Within r²SCAN, hexagonal zirconium aluminum carbide Zr8Al4C11 (space group P63/mmc, no. 194) is found to have a bulk modulus of 209 GPa.
Sr3Ca2ZrIr (space group P4/nmm) was studied in PBEsol, where its mass per unit volume equals 3.86 g/cm^3, its ΔE vs. competing phases equals 23 meV/atom and its electronic density of states at the Fermi level N(EF) equals 1.31 per eV per atom.
FeAl4N5 (space group I-4) was studied in r²SCAN, where its computed band gap equals 2.1 eV.
Co3Be13Al2 (space group I-4m2) (spin-orbit: if heavy) was studied in r²SCAN, where its r2SCAN resistivity of a square wire of width 8 nm at 300 K, including any spin-orbit correction equals 43.7 uOhm cm.